Simulation summary

Q: What does hybrid DFT (HSE06) give for monoclinic ordered Cu2Zn0.5Cd0.5GeTe4 (space group C2, no. 5) (remark: doubtful: it includes the strain energy of another functional's geometry)?
A: The energy of mixing from Cu2CdGeTe4 and Cu2ZnGeTe4 in the C2 structure is 2.442 meV/atom.